the reaction Si2H6* → SiH3SiH2* + H* on Si-terminated NbSi2(10-12) precovered with 13.7 Si per nm² (1.53 nm² cell) was studied in rev-vdW-DF2 (remark: the layer has a lower arrangement that the search missed), where its r(Si···H) of the scissile bond in the transition structure equals 1.78 angstrom, its magnitude of the imaginary vibrational wavenumber at the saddle point, slab kept rigid equals 96 1/cm, its q_Bader(ads) at the TS equals -0.25 e and its ZPE difference between transition state and initial state equals -0.06 eV.
Within rev-vdW-DF2, the reaction SiH2I2* → SiHI2* + H* on Si-terminated MnP-type RhSi(011) (axes b < a < c) precovered with 4.4 CH2CHCH2 per nm² (simulation cell of 1.58 nm² in the surface plane) (remark: the barrier may be too low, as DFT didn't follow the whole path) is found to have a r(Si···H) of the scissile bond in the transition structure of 2.10 angstrom, a magnitude of the imaginary vibrational wavenumber at the saddle point, slab kept rigid of 578 1/cm, a q_Bader(ads) at the TS of -0.30 e and a ZPE difference between transition state and initial state of -0.13 eV.
the reaction SiH2I2* → SiHI2* + H* on Si-terminated tetragonal MoSi2(112) precovered with 14.5 F per nm² (1.24 nm² cell) was studied in rev-vdW-DF2 (remark: the layer has a lower arrangement that the search missed; the surface itself rearranges; the layer rearranges into a higher form than its reference, and a lower one may exist; may include a further rebuilding of the surface), where its r(Si···H) of the scissile bond in the transition structure equals 1.98 angstrom, its magnitude of the imaginary vibrational wavenumber at the saddle point, slab kept rigid equals 733 1/cm, its q_Bader(ads) at the TS equals -0.10 e and its ZPE difference between transition state and initial state equals -0.07 eV.
Within rev-vdW-DF2, SiH3CH3* → SiH2CH3* + H* over Si-terminated tetragonal WSi2(112) in the presence of 4.8 CH3 per nm² (simulation cell of 1.24 nm² in the surface plane) (remark: the surface itself rearranges; the layer rearranges into a higher form than its reference, and a lower one may exist; the barrier may be too low, as DFT didn't follow the whole path; DFT didn't follow the whole path) is found to have a r(Si···H) of the scissile bond in the transition structure of 2.02 angstrom, a magnitude of the imaginary vibrational wavenumber at the saddle point, slab kept rigid of 257 1/cm, a q_Bader(ads) at the TS of -0.43 e and a ZPE difference between transition state and initial state of -0.07 eV.
Within rev-vdW-DF2, the dissociation of adsorbed SiHI2 into adsorbed SiI2 and H on the N-covered, Si-terminated Mo3Si(110) surface (14.8 N nm⁻²) (simulation cell of 1.35 nm² in the surface plane) (remark: the layer has a lower arrangement that the search missed; the surface itself rearranges; counts from the reactant's rearranged layer; the top may be too high, as its layer is in a higher form than the reactant's; may include a further rebuilding of the surface) is found to have a r(Si···H) of the scissile bond in the transition structure of 1.91 angstrom, a magnitude of the imaginary vibrational wavenumber at the saddle point, slab kept rigid of 80 1/cm, a q_Bader(ads) at the TS of -0.47 e and a ZPE difference between transition state and initial state of -0.05 eV.
Within rev-vdW-DF2, SiH3N(CH3)2* dissociation to SiH2N(CH3)2* + H* on the Co/Si termination of CoSi(100), Cp-precovered at 1.9 nm⁻² (simulation cell of 1.56 nm² in the surface plane) is found to have a r(Si···H) of the scissile bond in the transition structure of 2.17 angstrom, a magnitude of the imaginary vibrational wavenumber at the saddle point, slab kept rigid of 411 1/cm, a q_Bader(ads) at the TS of -0.20 e and a ZPE difference between transition state and initial state of -0.05 eV.
the dissociation of adsorbed SiH4 into adsorbed SiH3 and H on the Cl-covered, Si-terminated NiSi2(111) surface (7.8 Cl nm⁻²) (simulation cell of 1.15 nm² in the surface plane) was studied in rev-vdW-DF2 (remark: the surface itself rearranges; the layer rearranges into a higher form than its reference, and a lower one may exist), where its r(Si···H) of the scissile bond in the transition structure equals 1.81 angstrom, its magnitude of the imaginary vibrational wavenumber at the saddle point, slab kept rigid equals 718 1/cm, its q_Bader(ads) at the TS equals -0.10 e and its ZPE difference between transition state and initial state equals -0.05 eV.
Within rev-vdW-DF2, the reaction SiH(CH3)3* → Si(CH3)3* + H* on Ir(111) precovered with 7.8 Cl per nm² (1.03 nm² cell) (remark: the search may have missed a lower arrangement of the layer) is found to have a r(Si···H) of the scissile bond in the transition structure of 1.85 angstrom, a magnitude of the imaginary vibrational wavenumber at the saddle point, slab kept rigid of 43 1/cm, a q_Bader(ads) at the TS of 0.36 e and a ZPE difference between transition state and initial state of 0.01 eV.
SiHBr3(ads) → SiBr3(ads) + H(ads) on HfSi(210) (Si termination, b < c < a setting) was studied in rev-vdW-DF2 (remark: it probably has a faster way to split), where its r(Si···H) of the scissile bond in the transition structure equals 1.74 angstrom, its magnitude of the imaginary vibrational wavenumber at the saddle point, slab kept rigid equals 10 1/cm, its q_Bader(ads) at the TS equals -1.04 e and its ZPE difference between transition state and initial state equals -0.02 eV.